| Compound | Case | Functional | Remark | Result |
|---|---|---|---|---|
| unpassivated Si(111) surface in the 2×2 adatom–rest-atom structure | surface Si atom (bonded to 3 Si, and to In of the adsorbate; 1.1 Å below the adsorbate-free surface's top heavy atom) beside reacted InMe3 (split into CH3In (on Si) and 2 × CH3 (on Si)), coverage 0.65 per nm² | r²SCAN+rVV10 | the real surface's full reconstruction is left out; other products may be lower | smallest bonded Si–Si distance 2.36 Å; maximum bond distance r_max(Si–Si) 2.38 Å; distance from surface Si to the bonded In atom of the adsorbate 2.66 Å |
| bare Ru(0001) | band of the antisymmetric C-H stretch of CH2 bonded to C and three Ru (one mode per cell) at the reacting site after the step ZnEt* → Zn* + Et* (earlier: ZnEt2 dissociates at its bond to Et), 1.0 nm² cell | r²SCAN+rVV10 | such values missed their lab check in r2SCAN+rVV10; the product may have lower forms | ν̃_harm 2402 1/cm; harmonic wavenumber with deuterium substituted for hydrogen 1772 1/cm |